A (10$\bar{1}$1)-oriented surface of aluminum sulfide (Al$_2$S$_3$) (No. 167) (5.0 Å film) was studied in PBE+D3, where its ionization energy equals 6.02 eV.